Simulation summary

SrCaPt₃Zn (space group R3m, rhombohedral), at 20 GPa
functional: AM05
DOS within ~0.2 eV of E_F: 0.247 states/eV per atom

Ga₄PNSb₂ (space group Amm2, orthorhombic)
functional: DFT-LDA
DOS within ~0.2 eV of E_F: 0.309 states/eV per atom